Simulation summary

| Compound | System | Theory | Remark | +1/0 trap level above the valence band edge of amorphous InGaZnO4 [eV] | Trap depth below the conduction band of amorphous InGaZnO4, +1/0 transition [eV] | +1/0 trap level above the valence band edge of amorphous SiO2 [eV] | Trap depth below the conduction band of amorphous SiO2, +1/0 transition [eV] |
|---|---|---|---|---|---|---|---|
| oxygen vacancy near the a-SiO2/a-InGaZnO4 interface | d = 3.1 Å from interface 2 into a-InGaZnO4, first shell 1 Ga / 1 In / 1 Zn | HSE | one site in one model; a metastable level; the glass itself may hold the carrier; this method missed its lab check | 2.26 | 0.36 | 3.43 | 4.04 |